Computed values

Calculations on TiPt7 (I4/mmm) with r²SCAN yield a shortest Pt–Pt distance of 2.73 Å and a shortest Ti–Pt bond length of 2.73 Å.

With r²SCAN, we obtain for MgZnSi (Pnma) a formation energy of -0.06 eV per atom.

Calculations on Ir2TaAl (I4/mmm) with r²SCAN yield an elastic constant C11 of 369 GPa, an elastic constant C12 of 252 GPa, an elastic constant C13 of 194 GPa, an elastic constant C33 of 457 GPa, an elastic constant C44 of 99.3 GPa and an elastic constant C66 of 211 GPa.

Calculations on La6Zn2In (Immm) with r²SCAN yield a volume of 31.7 Å³/atom.